Crystal & Symmetry & Case & Method & Remark & Result \\
\hline
ordered In$_{0.5}$Al$_{0.5}$S & Ima2, #46 & (010) surface, 13.5 Å thick & HISS & - & calculated band gap 1.80 eV \\
Ba$_2$Sr$_7$ & P$\bar{3}$m1, #164 & (10$\bar{1}$1) surface, 10.5 Å thick & DFT (PBEsol) & - & WF 2.50 eV \\
TaMoSe4 & - & neutral Se vacancy (next to 1 Mo and 2 Ta) in a sheet, 36-atom cell, from the pure elements & MS0 & doubtful: it includes the strain energy of another functional's geometry & formation energy 2.52 eV \\
Y$_2$Sc$_2$In$_2$O & I4/mmm, #139 & - & DFT-LDA & doubtful: it includes the strain energy of another functional's geometry & formation enthalpy -1.41 eV per atom \\